First-principles data

(Be, Zr)-codoped w-AlN with Be on 12.5% and Zr on 12.5% of cation sites (stress-free, one quasi-random Al36Be6Zr6N48 cell, single domain) was studied in HSE06 hybrid DFT (remark: not checked against measurements; linear only in small strains), where its elastic tensor component C11 equals 344 GPa, its elastic tensor component C12 equals 146 GPa, its elastic tensor component C13 equals 122 GPa, its elastic tensor component C33 equals 266 GPa and its elastic tensor component C44 equals 111 GPa. wurtzite GaN ((0001) film at -3% biaxial strain, single domain) was studied in r²SCAN+rVV10 (remark: not checked against measurements), where its elastic tensor component C11 equals 417 GPa, its elastic tensor component C12 equals 184 GPa, its elastic tensor component C13 equals 113 GPa, its elastic tensor component C33 equals 474 GPa and its elastic tensor component C44 equals 90 GPa. polar orthorhombic (Pca21) ZrO2 with Y on 6.25% of the cation sites and compensating vacancies on 1.56% of the O sites ((001) film at -3% biaxial strain, one quasi-random Zr30Y2O63 cell, single domain, axis 1 the long one and 3 along the polarization as counted from fluorite) was studied in r2SCAN meta-GGA (remark: not checked against measurements), where its elastic tensor component C11 equals 432 GPa, its elastic tensor component C22 equals 378 GPa, its elastic tensor component C33 equals 416 GPa, its elastic tensor component C23 equals 155 GPa, its elastic tensor component C13 equals 141 GPa and its elastic tensor component C12 equals 209 GPa. Within HSE06 hybrid DFT, wurtzite GaN with Nd on 8.33% of the cation sites (stress-free, one quasi-random Ga44Nd4N48 cell, single domain) (remark: not checked against measurements) is found to have an elastic tensor component C11 of 316 GPa, an elastic tensor component C12 of 130 GPa, an elastic tensor component C13 of 105 GPa, an elastic tensor component C33 of 335 GPa and an elastic tensor component C44 of 86 GPa. Within DFT-LDA, (Mg, Hf)-codoped w-GaN with Mg on 16.7% and Hf on 16.7% of cation sites ((0001) film at -2% biaxial strain, one quasi-random Ga32Mg8Hf8N48 cell, single domain) (remark: not checked against measurements) is found to have an elastic tensor component C11 of 307 GPa, an elastic tensor component C12 of 153 GPa, an elastic tensor component C13 of 123 GPa, an elastic tensor component C33 of 302 GPa and an elastic tensor component C44 of 68 GPa. polar orthorhombic HfO2 (space group 29) with cation-site Gd at 12.5% and compensating O vacancies on 3.12% of the O sublattice ((001) film at -2% biaxial strain, one quasi-random Hf28Gd4O62 cell, single domain, axis 1 the long one and 3 along the polarization as counted from fluorite) was studied in DFT (PBEsol) (remark: not checked against measurements), where its elastic tensor component C11 equals 385 GPa, its elastic tensor component C22 equals 380 GPa, its elastic tensor component C33 equals 404 GPa, its elastic tensor component C23 equals 149 GPa, its elastic tensor component C13 equals 140 GPa and its elastic tensor component C12 equals 185 GPa. Within DFT (PBEsol), wz-Al0.67Sc0.33N with a cation-site B concentration of 8.33% ((0001) film at -2% biaxial strain, one quasi-random Al28Sc16B4N48 cell, single domain) (remark: not checked against measurements) is found to have an elastic tensor component C11 of 295 GPa, an elastic tensor component C12 of 159 GPa, an elastic tensor component C13 of 124 GPa, an elastic tensor component C33 of 208 GPa and an elastic tensor component C44 of 78 GPa. Within DFT-LDA, (Li, Sc)-codoped w-ZnO with Li on 25% and Sc on 25% of cation sites (stress-free, one quasi-random Zn24Li12Sc12O48 cell, single domain) (remark: not checked against measurements) is found to have an elastic tensor component C11 of 155 GPa, an elastic tensor component C12 of 105 GPa, an elastic tensor component C13 of 104 GPa, an elastic tensor component C33 of 106 GPa and an elastic tensor component C44 of 50 GPa. Within DFT-LDA, polar orthorhombic Hf0.5Zr0.5O2 (space group 29) with cation-site Ba at 3.12% and compensating O vacancies on 1.56% of the O sublattice ((001) film at +1% biaxial strain, one quasi-random Zr16Hf15BaO63 cell, single domain, axis 1 the long one and 3 along the polarization as counted from fluorite) (remark: not checked against measurements) is found to have an elastic tensor component C11 of 355 GPa, an elastic tensor component C22 of 361 GPa, an elastic tensor component C33 of 348 GPa, an elastic tensor component C23 of 116 GPa, an elastic tensor component C13 of 111 GPa and an elastic tensor component C12 of 130 GPa. polar orthorhombic (Pca21) ZrO2 with La on 6.25% of the cation sites and Ta on 6.25% of the cation sites (stress-free, one quasi-random Zr28La2Ta2O64 cell, single domain, axis 1 the long one and 3 along the polarization as counted from fluorite) was studied in r2SCAN meta-GGA (remark: not checked against measurements), where its elastic tensor component C11 equals 313 GPa, its elastic tensor component C22 equals 371 GPa, its elastic tensor component C33 equals 357 GPa, its elastic tensor component C23 equals 125 GPa, its elastic tensor component C13 equals 95 GPa and its elastic tensor component C12 equals 124 GPa. Within r2SCAN meta-GGA, polar orthorhombic Hf0.5Zr0.5O2 (space group 29) with cation-site Er at 6.25% and compensating O vacancies on 1.56% of the O sublattice ((111) film at 0% biaxial strain, one quasi-random Hf15Zr15Er2O63 cell, single domain, axis 1 the long one and 3 along the polarization as counted from fluorite) (remark: not checked against measurements) is found to have an elastic tensor component C11 of 357 GPa, an elastic tensor component C22 of 387 GPa, an elastic tensor component C33 of 386 GPa, an elastic tensor component C23 of 128 GPa, an elastic tensor component C13 of 109 GPa and an elastic tensor component C12 of 141 GPa. Within HSE06 hybrid DFT, wurtzite Al0.67Sc0.33N with Ca on 2.08% of the cation sites and Si on 2.08% of the cation sites (stress-free, one quasi-random Al30Sc16SiCaN48 cell, single domain) (remark: not checked against measurements) is found to have an elastic tensor component C11 of 306 GPa, an elastic tensor component C12 of 145 GPa, an elastic tensor component C13 of 132 GPa, an elastic tensor component C33 of 206 GPa and an elastic tensor component C44 of 101 GPa. vacancy-compensated Be-doped wurtzite GaN (Be on 6.25% of cation sites, vacancies on 2.08% of N sites) (stress-free, one quasi-random Ga45Be3N47 cell, single domain) was studied in r²SCAN+rVV10 (remark: not checked against measurements), where its elastic tensor component C11 equals 345 GPa, its elastic tensor component C12 equals 130 GPa, its elastic tensor component C13 equals 94 GPa, its elastic tensor component C33 equals 383 GPa and its elastic tensor component C44 equals 90 GPa. Within HSE06 hybrid DFT, phosphorus-substituted Al0.67Sc0.33N in the wurtzite structure at an anion-site concentration of 4.17% (stress-free, one quasi-random Al32Sc16P2N46 cell, single domain) (remark: not checked against measurements) is found to have an elastic tensor component C11 of 303 GPa, an elastic tensor component C12 of 146 GPa, an elastic tensor component C13 of 120 GPa, an elastic tensor component C33 of 232 GPa and an elastic tensor component C44 of 96 GPa. Within r²SCAN+rVV10, cation-codoped polar orthorhombic Hf0.5Zr0.5O2 containing In (6.25% of cation sites) and Ta (6.25% of cation sites) (stress-free, one quasi-random Hf14Zr14In2Ta2O64 cell, single domain, axis 1 the long one and 3 along the polarization as counted from fluorite) (remark: not checked against measurements) is found to have an elastic tensor component C11 of 373 GPa, an elastic tensor component C22 of 397 GPa, an elastic tensor component C33 of 383 GPa, an elastic tensor component C23 of 131 GPa, an elastic tensor component C13 of 108 GPa and an elastic tensor component C12 of 147 GPa. polar orthorhombic (Pca21) ZrO2 with Gd on 6.25% of the cation sites and compensating vacancies on 1.56% of the O sites ((001) film at +1% biaxial strain, one quasi-random Zr30Gd2O63 cell, single domain, axis 1 the long one and 3 along the polarization as counted from fluorite) was studied in DFT-LDA (remark: not checked against measurements), where its elastic tensor component C11 equals 345 GPa, its elastic tensor component C22 equals 375 GPa, its elastic tensor component C33 equals 365 GPa, its elastic tensor component C23 equals 131 GPa, its elastic tensor component C13 equals 123 GPa and its elastic tensor component C12 equals 139 GPa. polar orthorhombic (Pca21) Hf0.5Zr0.5O2 with Sn on 6.25% of the cation sites and uncompensated vacancies on 1.56% of the O sites (stress-free, one quasi-random Hf15Zr15Sn2O63 cell, single domain, axis 1 the long one and 3 along the polarization as counted from fluorite) was studied in r²SCAN+rVV10 (remark: not checked against measurements), where its elastic tensor component C11 equals 353 GPa, its elastic tensor component C22 equals 376 GPa, its elastic tensor component C33 equals 372 GPa, its elastic tensor component C23 equals 121 GPa, its elastic tensor component C13 equals 98 GPa and its elastic tensor component C12 equals 131 GPa. (Ca, Sn)-codoped w-AlN with Ca on 16.7% and Sn on 16.7% of cation sites (stress-free, one quasi-random Al32Ca8Sn8N48 cell, single domain) was studied in DFT-LDA (remark: not checked against measurements), where its elastic tensor component C11 equals 278 GPa, its elastic tensor component C12 equals 123 GPa, its elastic tensor component C13 equals 107 GPa, its elastic tensor component C33 equals 260 GPa and its elastic tensor component C44 equals 77 GPa. Within DFT (PBEsol), wurtzite Al0.75Sc0.25N with Y on 16.7% of the cation sites ((0001) film at -2% biaxial strain, one quasi-random Al28Sc12Y8N48 cell, single domain) (remark: not checked against measurements) is found to have an elastic tensor component C11 of 258 GPa, an elastic tensor component C12 of 148 GPa, an elastic tensor component C13 of 129 GPa, an elastic tensor component C33 of 206 GPa and an elastic tensor component C44 of 70 GPa. ZrO2 in the polar orthorhombic Pca2_1 structure with La replacing 12.5% and Ge replacing 6.25% of the cations, charge-balanced by vacancies on 3.12% of the O sites (stress-free, one quasi-random Zr26La4Ge2O62 cell, single domain, axis 1 the long one and 3 along the polarization as counted from fluorite) was studied in DFT (PBEsol) (remark: not checked against measurements; the polar phase is strongly distorted; a more distorted form of the stress-free polar phase is lower), where its elastic tensor component C11 equals 210 GPa, its elastic tensor component C22 equals 313 GPa, its elastic tensor component C33 equals 311 GPa, its elastic tensor component C23 equals 111 GPa, its elastic tensor component C13 equals 71 GPa and its elastic tensor component C12 equals 95 GPa. (Zn, Hf)-codoped w-GaN with Zn on 16.7% and Hf on 16.7% of cation sites (stress-free, one quasi-random Ga32Zn8Hf8N48 cell, single domain) was studied in r2SCAN meta-GGA (remark: not checked against measurements), where its elastic tensor component C11 equals 296 GPa, its elastic tensor component C12 equals 133 GPa, its elastic tensor component C13 equals 112 GPa, its elastic tensor component C33 equals 274 GPa and its elastic tensor component C44 equals 78 GPa. Within DFT (PBEsol), wz-AlN with a cation-site Y concentration of 8.33% ((0001) film at -1% biaxial strain, one quasi-random Al44Y4N48 cell, single domain) (remark: not checked against measurements) is found to have an elastic tensor component C11 of 346 GPa, an elastic tensor component C12 of 149 GPa, an elastic tensor component C13 of 118 GPa, an elastic tensor component C33 of 324 GPa and an elastic tensor component C44 of 95 GPa. Within r²SCAN+rVV10, vacancy-compensated Mg-doped wurtzite GaN (Mg on 12.5% of cation sites, vacancies on 4.17% of N sites) (stress-free, one quasi-random Ga42Mg6N46 cell, single domain) (remark: not checked against measurements) is found to have an elastic tensor component C11 of 302 GPa, an elastic tensor component C12 of 121 GPa, an elastic tensor component C13 of 94 GPa, an elastic tensor component C33 of 320 GPa and an elastic tensor component C44 of 79 GPa. (Mg, Zr)-codoped w-AlN with Mg on 8.33% and Zr on 8.33% of cation sites ((0001) film at -1% biaxial strain, one quasi-random Al40Mg4Zr4N48 cell, single domain) was studied in DFT-LDA (remark: not checked against measurements), where its elastic tensor component C11 equals 358 GPa, its elastic tensor component C12 equals 157 GPa, its elastic tensor component C13 equals 124 GPa, its elastic tensor component C33 equals 317 GPa and its elastic tensor component C44 equals 96 GPa. polar orthorhombic ZrO2 containing Si on 3.12% of cation sites and uncompensated V_O on 3.12% of O sites (stress-free, one quasi-random Zr31SiO62 cell, single domain, axis 1 the long one and 3 along the polarization as counted from fluorite) was studied in DFT-LDA (remark: not checked against measurements), where its elastic tensor component C11 equals 378 GPa, its elastic tensor component C22 equals 379 GPa, its elastic tensor component C33 equals 336 GPa, its elastic tensor component C23 equals 132 GPa, its elastic tensor component C13 equals 127 GPa and its elastic tensor component C12 equals 164 GPa. Within DFT (PBEsol), polar o-HfO2 with 6.25% of the cations replaced by Te (stress-free, one quasi-random Hf30Te2O64 cell, single domain, axis 1 the long one and 3 along the polarization as counted from fluorite) (remark: not checked against measurements) is found to have an elastic tensor component C11 of 372 GPa, an elastic tensor component C22 of 379 GPa, an elastic tensor component C33 of 373 GPa, an elastic tensor component C23 of 128 GPa, an elastic tensor component C13 of 117 GPa and an elastic tensor component C12 of 150 GPa. ZrO2 in the polar orthorhombic Pca2_1 structure with Al replacing 12.5% and Ge replacing 6.25% of the cations, charge-balanced by vacancies on 3.12% of the O sites (stress-free, one quasi-random Zr26Al4Ge2O62 cell, single domain, axis 1 the long one and 3 along the polarization as counted from fluorite) was studied in r2SCAN meta-GGA (remark: not checked against measurements; the polar phase is strongly distorted), where its elastic tensor component C11 equals 212 GPa, its elastic tensor component C22 equals 329 GPa, its elastic tensor component C33 equals 285 GPa, its elastic tensor component C23 equals 110 GPa, its elastic tensor component C13 equals 41 GPa and its elastic tensor component C12 equals 91 GPa. w-ZnO:Mg with Mg at 25% of cation sites, located in every other (0001) cation plane (stress-free, Zn36Mg12O48 cell, single domain) was studied in r²SCAN+rVV10 (remark: not checked against measurements), where its elastic tensor component C11 equals 209 GPa, its elastic tensor component C12 equals 127 GPa, its elastic tensor component C13 equals 112 GPa, its elastic tensor component C33 equals 204 GPa and its elastic tensor component C44 equals 41 GPa. Within HSE06 hybrid DFT, (Zn, Hf)-codoped w-Al0.75Sc0.25N with Zn on 2.08% and Hf on 2.08% of cation sites (stress-free, one quasi-random Al34Sc12HfZnN48 cell, single domain) (remark: not checked against measurements) is found to have an elastic tensor component C11 of 325 GPa, an elastic tensor component C12 of 147 GPa, an elastic tensor component C13 of 130 GPa, an elastic tensor component C33 of 243 GPa and an elastic tensor component C44 of 104 GPa. wurtzite ZnO with hafnium substituted on 2.08% of cation sites and a compensating cation-vacancy concentration of 2.08% of cation sites (stress-free, one quasi-random Zn46HfO48 cell, single domain) was studied in r2SCAN meta-GGA (remark: not checked against measurements), where its elastic tensor component C11 equals 197 GPa, its elastic tensor component C12 equals 122 GPa, its elastic tensor component C13 equals 102 GPa, its elastic tensor component C33 equals 188 GPa and its elastic tensor component C44 equals 37 GPa. w-AlN:Y with Y at 16.7% of cation sites, located in every other (0001) cation plane (stress-free, Al40Y8N48 cell, single domain) was studied in DFT (PBEsol) (remark: not checked against measurements), where its elastic tensor component C11 equals 296 GPa, its elastic tensor component C12 equals 130 GPa, its elastic tensor component C13 equals 116 GPa, its elastic tensor component C33 equals 277 GPa and its elastic tensor component C44 equals 82 GPa. (Be, Sn)-codoped w-AlN with Be on 25% and Sn on 25% of cation sites (stress-free, one quasi-random Al24Be12Sn12N48 cell, single domain) was studied in DFT-LDA (remark: not checked against measurements), where its elastic tensor component C11 equals 320 GPa, its elastic tensor component C12 equals 115 GPa, its elastic tensor component C13 equals 110 GPa, its elastic tensor component C33 equals 321 GPa and its elastic tensor component C44 equals 94 GPa.